DFT results

Na2SrPbBr6 (R3) was studied in DFT (r2SCAN), where its lowest optical phonon at the zone centre (negative if imaginary) equals 44.31 cm⁻¹, its mean electronic relative permittivity equals 3.219, its long-wavelength refractive index (mean over directions) equals 1.794 and its birefringence (extraordinary less ordinary index) equals -0.008. SrRhO$_{6}$I (P312) was studied in DD-RSH-CAM, where its calculated band gap equals 5.3 eV. Ba$_{2}$CaSnSe$_{2}$S$_{2}$ (P2/m) was studied in DFT (r2SCAN), where its volume equals 30 Å³ per atom. Within DFT (PBEsol), MoB (I4$_{1}$/amd) (+1.6% (100) biaxial strain) is found to have a lowest optical phonon at the zone centre (negative if imaginary) of 154.4 cm⁻¹. Within DFT (r2SCAN), InZnF$_{3}$ (Pm$\bar{3}$m) is found to have a mean electron mass of 0.47 electron masses. Within DFT (r2SCAN), PtPbF6 (R-3) is found to have a bulk modulus of 20 GPa. Within DFT (r2SCAN), BaSrZn (P4/mmm) is found to have a resistivity from phonons at 300 K (in the basal plane) of 35.21 μΩ cm, a resistivity from phonons at 300 K (along c) of 54.45 μΩ cm, an electron-phonon coupling constant λ of 0.358 and an electrons' mean free path at 300 K of 5.722 nm. IrPtSn$_{4}$ (P4/mmm) (+1.6% (001) biaxial strain) was studied in PET-OMat-S (machine-learned potential), where its energy relative to the unstrained cell equals 4.684 meV/atom and its mean in-plane stress, positive in tension equals 2.071 GPa.